According to HSE06+D3(BJ), C4H3Cl2NS (No. 14) (remark: without LO-TO splitting) has a highest-frequency Γ mode without LO–TO splitting of 3251 cm⁻¹.
At the OFR2 level, In3GaAs2Sb2 (No. 6) shows a reflectance R at λ = 589 nm of 41.94 %, a 589 nm refractive index of 4.397, an absorption index k at 589 nm of 1.079, a 193 nm refractive index of 0.861 and an absorption index k at 193 nm of 2.206.
According to PET-OMat-S (machine-learned potential), hafnium zirconium titanium nitride (HfZrTi2N4) (No. 160) has a mean atomic volume of 10.8 A^3/atom.
According to DFT-r2SCAN, CsRbZn2SbP (P-3m1) has a ΔHf of -0.46 eV per atom.
At the r2SCAN+D3(BJ)-ATM level, C16H12N8Te2 (No. 2) shows a ΔHf of 0.12 eV per atom.
At the DFT-r2SCAN level, Ni4Ag (I4/m) shows a mean density of states in a window of roughly ±0.2 eV centred on EF of 1.065 states/eV per atom, a spin polarization near EF of -71.47 % and a largest atomic spin magnetic moment of 0.706 μB.
According to GW (G₀W₀@PBEsol), 2H delafossite copper aluminum oxide (+2.4% uniaxial strain parallel to [11-20]) has a theoretical Eg (direct) of 3.170 eV.
At the BLYP+D3(BJ) level, Si2H2Cl4 (P21/c) shows a min. optical phonon freq. at Γ (imag. as negative) of 42.88 cm⁻¹.